DFT results

formula; symmetry; case; theory; D(E) averaged from about 0.4 eV below to about 0.4 eV above EF [states/eV per atom]
tetragonal silver copper tin selenide AgCu2SnSe4; I-42m, tetragonal; neutral Sn_Se, supercell size: 32 atoms; DFT (PBEsol); 0.361